BaPd4F12 (Im-3m) by r2SCAN meta-GGA → magnetic moment per atom 0.00 μB per atom
La4AsN2Te2 (C2/m) by r2SCAN+rVV10 → magnetic moment per atom 0.00 μB per atom
Co3Ir2Pt2 (C2/m) by r2SCAN meta-GGA → magnetic moment per atom 1.06 μB per atom
LaCuTa2O7Br (P4/mmm) by r2SCAN+U → magnetic moment per atom 0.00 μB per atom
Y2ScMg3 (P4/mmm) by r2SCAN meta-GGA → magnetic moment per atom 0.03 μB per atom
Ba2NiPo3O12 (R-3m) by r2SCAN meta-GGA → magnetic moment per atom 0.00 μB per atom
Sc12C5N (C2/m) by r2SCAN meta-GGA → magnetic moment per atom 0.03 μB per atom
Ba2YMnTe5 (Cmc21) by r2SCAN+rVV10 → magnetic moment per atom 0.44 μB per atom
Ba5Fe4S11 (Pmn21) by r2SCAN+rVV10 → magnetic moment per atom 0.00 μB per atom
Sc3IBr7 (Cm) by r2SCAN+rVV10 → magnetic moment per atom 0.09 μB per atom
AgRe2O8 (P-1) by r2SCAN+rVV10 → magnetic moment per atom 0.09 μB per atom
V4Rh5Zn (P4/mmm) by r2SCAN meta-GGA → magnetic moment per atom 0.00 μB per atom